First-principles data

compound	system	theory	remark	result
2H-AlN	native N interstitial neighboring a Sc-on-Al substitution, q = -3	DFT-r2SCAN	-	q_Bader(N) averaged over 2 atoms 2.9 Å from the defect center -2.30 e; atoms-in-molecules (AIM) charge of one aluminum atom 3.0 Å from the defect's center 2.42 e; atoms-in-molecules (AIM) charge of one nitrogen atom 3.0 Å from the defect's center -2.36 e; atoms-in-molecules (AIM) charge of one aluminum atom 3.3 Å from the defect's center 2.40 e; q_Bader(N) averaged over 2 atoms 3.4 Å from the defect center -2.39 e; q_Bader(Al) averaged over 2 atoms 3.5 Å from the defect center 2.39 e
single Au atom adsorbed at a close-packed step of Ni(100)	-	r2SCAN+rVV10	-	step-foot site energy referenced to the terrace -0.242 eV
P substituting for Si at the (111) twin boundary in MnP-type NiSi	0.88 solute atoms per nm²	r2SCAN + Landauer transport	this method missed its lab check on pure metals' clean boundaries; may not be converged	additional specific resistance due to the solute -0.010 fΩ m²; AR 1.55 fΩ m²; mean reflection coefficient for electrons 48.6 %; conductance per area from the Landauer formula 0.3146 ×10¹⁵ S/m²
a 4-layer stack of GaSe in AbbA CaaC AccA CbbC stacking	sites lettered from the bottom, anions in capitals	DFT (LDA)	not checked against measurements	cell parameter a (kept at the isolated-layer value) 3.706 Å; electrostatic potential of the top vacuum region relative to the bottom one 0.0 mV; OOP 2D polarization (positive when pointing up) 0.000 pC/m
Ge at the (11-21)[1-100] symmetric tilt grain boundary in hcp Ru	most stable site, one solute atom per 0.84 nm²	DFT-r2SCAN	-	solute-to-nearest-Ru distance for the Ge solute 2.50 Å; QTAIM charge of the Ge solute 0.21 e; Voronoi atomic volume of segregated Ge 13.9 Å3
gaseous GeMeCl3	name: trichloro(methyl)germane	binary-encounter-Bethe (BEB) theory on G0W0 levels//ωB97X-D3(BJ)	not checked against measurements	total cross section for ionization by electron impact at 12 eV 0.0485 Å²; total cross section for ionization by electron impact at 15 eV 1.92 Å²; total cross section for ionization by electron impact at 20 eV 5.93 Å²; total cross section for ionization by electron impact at 30 eV 11.4 Å²; total cross section for ionization by electron impact at 50 eV 15.5 Å²; total cross section for ionization by electron impact at 70 eV 16.2 Å²
amorphous InGaZnO_x (In/Ga/Zn molar ratio 3/2/1)	O atom (bonded to 3 In and 1 Ga; 2.75 Å from the defect) at an O vacancy holding two H (charge +2; as one H on metal and a hydroxyl; the missing O was bonded to 3 In and 1 Ga; nearest metals In at 2.1 Å, In at 2.2 Å, Ga at 2.4 Å, In at 2.4 Å and Ga at 3.7 Å)	DFT-r2SCAN	such values missed their lab check; a learned potential made the glass	nuclear quadrupole coupling constant C_Q of ¹⁷O -1.51 MHz; η (EFG) 0.30
gas-phase protolysis Ni(EtCp)2 + N2H4 → Ni(NH2NH)(EtCp) + EtCpH	EtCpH: 1-ethylcyclopentadiene	ωB97M-V//ωB97X-D3(BJ)	-	triplet-path quantum tunneling correction factor (Eckart method, highest TS, T = 100 °C) 1.2; triplet-path quantum tunneling correction factor (Eckart method, highest TS, T = 200 °C) 1.1; triplet-path quantum tunneling correction factor (Eckart method, highest TS, T = 300 °C) 1.1; triplet-path quantum tunneling correction factor (Eckart method, highest TS, T = 400 °C) 1.1